First-principles data

When Sb_4 on the α-cristobalite SiO$_{2}$(101) surface, surface F concentration 4.9 nm⁻² (lowest flat-lying form) is calculated with r2SCAN+rVV10 (remark: the flat form isn't level), the minimum Sb–Sb distance within the cluster is 2.77 Å, the closest contact with a surface F atom is 3.46 Å, the overall charge state of the cluster from Bader charge analysis is 0.10 e, the Hirshfeld-partitioned net spin moment on the supported cluster is 0.0 μB and the cluster–support adhesion energy, E$_{adh}$ (gas-phase cluster fixed in the adsorbed geometry as reference, positive for binding) is 0.46 eV.